rev-vdW-DF2 gives BaSr3Cu4Sb4 [C2/m] a DOS within ~0.4 eV of EF of 0.212 states/eV per atom.
hybrid DFT (HSE06) gives Ca2Sn3Al [P1] a DOS within ~0.4 eV of EF of 0.391 states/eV per atom.